## CoNi (R-3m)
r²SCAN results
rigidity modulus: 100 GPa
modulus of elasticity in tension: 261 GPa
observed: CoNi (fcc, Fm-3m): shear modulus 69.6 GPa, Young's modulus 183.4 GPa (tensile test)

## MoSc₂O₆ (P321)
r2SCAN+rVV10 results
rigidity modulus: 70 GPa
modulus of elasticity in tension: 186 GPa

## Al₃La₉N₂ (P3̄m1)
r²SCAN results
rigidity modulus: 32 GPa
modulus of elasticity in tension: 78 GPa

## BiLa₆S₄ (Cmcm)
r2SCAN+rVV10 results
rigidity modulus: 30 GPa
modulus of elasticity in tension: 79 GPa